First-principles data

Q: What does r²SCAN give for Tb2Tl in No. 59?
A: The average Bader volume of Tb is 22.4 Å³ and the average Bader volume of Tl is 39.9 Å³.

Task: estimate the r²SCAN result for CsF6ScSr in No. 74.
Answer: electron mass parallel to the a-axis 2.2 m₀, m_e* along c 3.8 m₀ and electron mass parallel to the b-axis 5.4 m₀